When a freestanding (100)-oriented Hf$_{0.5}$Zr$_{0.5}$O$_2$ thin film 6 cation layers thick, cut from the ferroelectric orthorhombic Pca2_1 phase (polar axis c, Hf and Zr in alternate planes, 1×2 cell, bare, doped with 1 Y for Hf and 1 interstitial H per 51 Å² cell, dopants in the second cation layer at the face with the lower vacuum level before doping) is calculated with r2SCAN on r2SCAN+rVV10 geometries (remark: the same calculation in r2SCAN+rVV10 missed its lab check; includes a move of the H to the surface; the doped film is only metastable with the dopants in the middle), the segregation energy from the film's middle (negative if favorable) is -1.093 eV per Y.
When a (0001) slab in vacuum with 7 cation layers cleaved from bulk wurtzite GaN (space group P6_3mc) (2×2 cell, 3 OH⁻ on the positive face and 3 H⁺ on the negative face, 1 Y substituting Ga per 35 Å² cell, dopants in the outermost cation layer of the negative face) is calculated with LDA on r2SCAN+rVV10 geometries (remark: the same calculation in r2SCAN+rVV10 missed its lab check), the segregation energy from the film's middle (negative if favorable) is -0.046 eV per Y.
We ran one-shot HSE06 on r2SCAN+rVV10 orbitals and geometries on a slab model of the monoclinic ZrO$_2$ ($\bar{1}$11) surface (P21/c, free-standing, 6 cation layers) (both faces carrying 2 H$_2$O each, Y-doped (2 Y for Zr, 1 V_O) per 44 Å² cell, dopants in the outermost cation plane) (remark: the same calculation in r2SCAN+rVV10 missed its lab check) and found that its segregation energy from the film's middle (negative if favorable) is -0.857 eV per Y.
When a free-standing (101) film of 6 cation layers cut from tetragonal (P42/nmc) HfO2 (indexed on a 3.6 × 3.6 × 5.2 Å cell, with 2 H2O taken up on each face, doped with 2 Y for Hf and 1 O vacancy per 45 Å² cell, dopants in the second cation layer at the face with the lower vacuum level before doping) is calculated with LDA on r2SCAN+rVV10 geometries (remark: the same calculation in r2SCAN+rVV10 missed its lab check; the doped film is only metastable with the dopants in the middle), the segregation energy from the film's middle (negative if favorable) is 0.097 eV per Y.